First-principles data

We ran r2SCAN on the (100) surface of KHBr2 (space group I4/mcm) (10.9 Å film) and found that its electron affinity is 1.71 eV.

We ran PBEsol+DMFT on In substituting for Au in Co2AuSn (space group Pmmm) (under +1% of biaxial strain in the (100) plane ({110} on the underlying tetragonal axes), 12.5% In) and found that its long-time d-shell moment in the paramagnet (maximum over sites) is 0.545 μB and its highest instantaneous on-site magnetic moment of the d electrons is 1.482 μB.

We ran r2SCAN on a sheet of CoPtSe4 (space group P2/m) (3 layers) and found that its N(E) within ~0.2 eV of E$_{F}$ is 0.459 states/eV per atom.

We ran LDA on a substitutional Cd impurity at the Al site (Cd$_{Al}$) (site 2 of 2) in InAl$_{2}$B$_{2}$As$_{5}$ (space group Cm, monoclinic) (1 in 6) (remark: doubtful: it includes the strain energy of another functional's geometry) and found that its substitution energy E$_{sub}$ is 1.34 eV.

When Rh substituting for Al in WAlO4 (space group C2/m) (1 in 6) is calculated with HSE06 (remark: doubtful: it includes the strain energy of another functional's geometry), the substitution energy E$_{sub}$ is 5.58 eV.

When a substitutional Se impurity at the W site (Se$_{W}$) in triclinic copper tungstate (space group P-1, triclinic) (1 in 4) is calculated with r2SCAN (remark: not the ground state), the a is 4.670 Å, the b-axis lattice constant is 4.821 Å, the lattice constant c is 5.811 Å, the average nearest-neighbor distance at the 6-coordinate dopant site is 1.837 Å and the relative change in volume per atom is -2.785 %.

When KAgReBr$_{6}$ (space group P312, trigonal) is calculated with r2SCAN, the electron effective mass is 1.52 mₑ.

When a neutral Hf-site vacancy (V$_{Hf}$) (site 6 of 7) in Hf$_{7}$TaC$_{6}$N$_{2}$ (space group Cm, monoclinic) (48-atom cell) is calculated with r2SCAN, the mean outward relaxation of the nearest neighbours around the defect is 0.106 Å and the largest displacement of a host atom is 0.118 Å.

When MgHf$_{2}$C (space group R3m, rhombohedral) is calculated with PET-MAD-S 1.6 (machine-learned potential), the modulus of rigidity (Hill average) is 50.78 GPa, the Hill-averaged Young's modulus is 126.8 GPa, the elastic stiffness c11 is 197.3 GPa, the elastic stiffness c12 is 40.37 GPa, the elastic stiffness c13 is 34.20 GPa and the elastic stiffness c33 is 151.8 GPa.

When SnGeSeTe (space group Pm, monoclinic) is calculated with HSE06, the calculated widest gap in the density of states around E$_{F}$ is 0.307 eV and the calculated energy separation between the highest filled and lowest empty states is 0.307 eV.

When a substitutional Ni impurity at the Co site (Ni$_{Co}$) (site 2 of 2) in Co$_{3}$Cu$_{4}$ (space group R-3m, rhombohedral) (16.7% Ni) is calculated with r2SCAN+rVV10, the N(E) within ~0.4 eV of E$_{F}$ is 0.598 states/eV per atom, the spin polarisation near the Fermi level is -50.61 %, the total spin magnetic moment of the cell is 9.335 μB and the highest spin moment of any atom is 1.915 μB.

We ran MS1 on a substitutional W impurity at the In site (W$_{In}$) in NaCl-type indium monotelluride (1 in 16) (remark: doubtful: it includes the strain energy of another functional's geometry) and found that its substitution energy E$_{sub}$ is 2.16 eV.

When a V_K⁰ center in potassium ruthenium fluoride K₂RuF₆ (space group P-3m1) (calculated in a cell of 27 atoms) is calculated with r2SCAN, the spin polarisation near the Fermi level is -99.99 %, the total spin magnetic moment of the cell is 7 μB and the highest spin moment of any atom is 1.489 μB.

When the neutral Cd self-interstitial (Cd$_{i}$) in Cd$_{7}$Se$_{6}$Te (space group R3m, rhombohedral) (42-atom cell) is calculated with HSE03, the calculated widest gap in the density of states around E$_{F}$ is 0.418 eV and the calculated energy separation between the highest filled and lowest empty states is 0.163 eV.

We ran r2SCAN+D3(BJ) on the (001) facet of MgZnS$_{2}$ (space group Pnma, orthorhombic) (13.7 Å film) and found that its electron affinity is 3.03 eV.

We ran optPBE-vdW on a substitutional vanadium impurity at the Hf site in Hf$_{4}$GeSi (space group P4/mcc, tetragonal) (1 in 16) (remark: doubtful: it includes the strain energy of another functional's geometry) and found that its substitution energy E$_{sub}$ is 1.01 eV.